First-principles data

Formula, System, Method, Remark, Result
amorphous In-Ga-Zn-O (In:Ga:Zn = 2:1:3), "Zn atom (bonded to 3 O and 1 H; to 4 O without the defect; 1.84 Å from the defect) at an O vacancy holding one H (charge -1; as H on metal; the missing O was bonded to 2 In and 2 Zn; nearest metals Zn at 1.7 Å, In at 1.8 Å, Zn at 2.0 Å, In at 2.4 Å and In at 3.5 Å)", LAK on r2SCAN geometries, "such values missed their lab check; a learned potential made the glass; it may ionize in a larger cell; metals trap two of the electrons, and in HSE06 such forms are almost never as stable as charge +1", quadrupole coupling C_Q of ⁶⁷Zn 34.8 MHz
amorphous In-Ga-Zn oxide (In:Ga:Zn = 1:3:6), "Zn atom (bonded to 4 O; 3.84 Å from the defect) at interstitial H (charge -1; as H on metal; nearest metals Zn at 1.7 Å, Ga at 1.7 Å, Zn at 2.5 Å, Zn at 2.9 Å and Zn at 3.1 Å)", LAK on r2SCAN geometries, "such values missed their lab check; a learned potential made the glass; usually not the lowest form at this charge; the sign means little, as η is near 1", quadrupole coupling C_Q of ⁶⁷Zn 18.4 MHz
amorphous In-Ga-Zn-O (In:Ga:Zn = 2:1:2), "Zn atom (bonded to 4 O; 3.76 Å from the defect) at interstitial H (charge +1; as a hydroxyl; nearest metals Zn at 2.5 Å, Ga at 2.5 Å, Zn at 2.5 Å, In at 2.7 Å and In at 2.7 Å)", r2SCAN, such values missed their lab check; a learned potential made the glass; includes a lasting rearrangement of the glass, quadrupole coupling C_Q of ⁶⁷Zn 12.5 MHz; field-gradient asymmetry η 0.69
amorphous Ga-Zn mixed oxide with a molar Ga-to-Zn ratio of 5:1, "Zn atom (bonded to 5 O; 3.88 Å from the defect) at an O vacancy holding one H (charge -1; as H on metal; the missing O was bonded to 3 Ga; nearest metals Ga at 1.6 Å, Ga at 2.1 Å, Ga at 2.2 Å, Zn at 3.2 Å and Ga at 3.6 Å)", LAK on r2SCAN geometries, such values missed their lab check; a learned potential made the glass; metals trap two of the electrons, quadrupole coupling C_Q of ⁶⁷Zn -18.4 MHz
amorphous In-Zn oxide (In:Zn = 1:2), "Zn atom (bonded to 4 O; 3.87 Å from the defect) at an O vacancy holding one H (charge +1; as H on metal; the missing O was bonded to 1 In and 3 Zn; nearest metals Zn at 1.9 Å, Zn at 1.9 Å, In at 2.4 Å, Zn at 2.8 Å and In at 3.0 Å)", r2SCAN, such values missed their lab check; a learned potential made the glass; includes a lasting rearrangement of the glass, quadrupole coupling C_Q of ⁶⁷Zn -20.4 MHz; field-gradient asymmetry η 0.83
amorphous Ga-Zn mixed oxide with a molar Ga-to-Zn ratio of 2:1, "Zn atom (bonded to 4 O at 1.91 to 2.02 Å), pristine, quenched model 6", r2SCAN, such values missed their lab check; a learned potential made the glass, quadrupole coupling C_Q of ⁶⁷Zn -14.9 MHz; field-gradient asymmetry η 0.40
amorphous Ga-Zn mixed oxide with a molar Ga-to-Zn ratio of 1:1, "Zn atom (bonded to 4 O; 3.51 Å from the defect) at an O vacancy with one H 2.8 Å away (charge -1; as H on metal; the missing O was bonded to 2 Ga and 1 Zn; the metals nearest to the vacant site are Ga at 1.5 Å, Zn at 1.9 Å, Ga at 2.1 Å, Zn at 3.3 Å and Ga at 3.4 Å)", LAK on r2SCAN geometries, such values missed their lab check; a learned potential made the glass; metals trap two of the electrons, quadrupole coupling C_Q of ⁶⁷Zn -23.3 MHz
amorphous In-Zn oxide (In:Zn = 1:1), "Zn atom (bonded to 4 O at 1.92 to 2.04 Å), defect-free, quenched sample 5", HSE06 on r2SCAN geometries, such values missed their lab check; a learned potential made the glass, quadrupole coupling C_Q of ⁶⁷Zn 21.5 MHz
amorphous Ga-Zn mixed oxide with a molar Ga-to-Zn ratio of 1:5, "Zn atom (bonded to 4 O; 2.29 Å from the defect) at interstitial H (charge +1; as a hydroxyl; nearest metals Zn at 2.3 Å, Zn at 2.3 Å, Zn at 2.4 Å, Zn at 2.6 Å and Zn at 2.9 Å)", LAK on r2SCAN geometries, such values missed their lab check; a learned potential made the glass, quadrupole coupling C_Q of ⁶⁷Zn -15.9 MHz
amorphous In-Ga-Zn oxide (In:Ga:Zn = 1:1:2), "Zn atom (neighbours O at 1.86, 1.98 and 2.02 Å; H at 1.63 Å; nearest metal Ga at 2.90 Å; 1.63 Å from the defect) at interstitial H (charge -1; as H on metal; nearest metals Zn at 1.6 Å, In at 1.9 Å, Ga at 2.5 Å, Ga at 3.0 Å and Ga at 3.4 Å)", LAK on r2SCAN geometries, "such values missed their lab check; a learned potential made the glass; usually not the lowest form at this charge; includes a lasting rearrangement of the glass; the sign means little, as η is near 1", quadrupole coupling C_Q of ⁶⁷Zn 18.6 MHz; field-gradient asymmetry η 0.83
amorphous In-Ga-Zn oxide (In:Ga:Zn = 5:1:3), "Zn atom (bonded to 4 O; 3.93 Å from the defect) at an O vacancy with one H 2.4 Å away (charge -1; as H on metal; the missing O was bonded to 2 In, 1 Ga and 1 Zn; the metals nearest to the vacant site are In at 1.5 Å, In at 1.8 Å, Zn at 2.6 Å, Ga at 2.9 Å and Zn at 3.7 Å)", r2SCAN, "such values missed their lab check; a learned potential made the glass; it may ionize in a larger cell; metals trap two of the electrons, and in HSE06 such forms are almost never as stable as charge +1", quadrupole coupling C_Q of ⁶⁷Zn -18.4 MHz; field-gradient asymmetry η 0.79
amorphous Ga-Zn oxide (Ga:Zn = 1:2), "Zn atom (bonded to 4 O; 3.94 Å from the defect) at an O vacancy holding one H (charge -1; as H on metal; the missing O was bonded to 2 Ga and 1 Zn; nearest metals Zn at 1.8 Å, Ga at 1.9 Å, Ga at 2.1 Å, Zn at 2.7 Å and Ga at 3.4 Å)", r2SCAN, "such values missed their lab check; a learned potential made the glass; metals trap two of the electrons, and in HSE06 such forms are almost never as stable as charge +1", quadrupole coupling C_Q of ⁶⁷Zn 31.4 MHz; field-gradient asymmetry η 0.28